Simulation summary

| formula | space group | case | theory | remark | substitution energy E_sub [eV] |
|---|---|---|---|---|---|
| Zr3O | P6322 | Nb substituting for Zr, 1 in 18 | DFT-PBEsol | - | 0.73 |
| cubic WMn₂Si | Fm3̄m | substitutional Nb impurity at the W site, 1 in every 8 substituted | r²SCAN+SOC | doubtful: it includes the strain energy of another functional's geometry | -0.42 |
| tetragonal ScTa₂Al₄ | I4/mmm | substitutional Cd impurity at the Sc site, 1 in every 4 substituted | r²SCAN-L | doubtful: it includes the strain energy of another functional's geometry | 2.62 |
| triclinic TaWS₃Se | P1 | substitutional P impurity at the Se site (next to 2 Ta and 1 W), 1 in every 4 substituted | rVV10 | - | 1.35 |